Formula	Case	Theory	DMFT gap in the paramagnetic phase [eV]	Maximum single-axis long-lived local moment of the paramagnetic phase from DMFT [μ_B]	Largest instantaneous local magnetic moment along one axis from DMFT [μ_B]	experiment
rhombohedral copper(I) ferrite	double counting: following, bands: pbesol, kelvin: 600	PBEsol+DMFT at 600 K, paramagnetic	2.7	4.74	4.76	CuFeO2 (delafossite, R-3m): band gap = 1.5 eV (indirect, approximate)